First-principles data

r2SCAN+rVV10 run on ullmannite-type IrSbSe (No. 198) finished: net magnetization = 0.00 Bohr magnetons per atom
DFT (PBE) run on DyOs4B4 (P42/n) (remark: 4f moments left out) finished: net magnetization = 0.00 Bohr magnetons per atom
r2SCAN+rVV10 run on Na₅Ag₂Cl₇ (No. 139) finished: net magnetization = 0.00 Bohr magnetons per atom
DFT (r2SCAN) run on Sc₂ZnGa (No. 63) finished: net magnetization = 0.00 Bohr magnetons per atom
DFT (r2SCAN) run on europium diiodide (No. 62) finished: net magnetization = 2.33 Bohr magnetons per atom
DFT (r2SCAN) run on Ca₃HgTl (No. 140) finished: net magnetization = 0.05 Bohr magnetons per atom
DFT (PBE) run on Mg₃CrS₄ (No. 221) finished: net magnetization = 0.50 Bohr magnetons per atom
r2SCAN+rVV10 run on PbSnO₂ (No. 129) finished: net magnetization = 0.00 Bohr magnetons per atom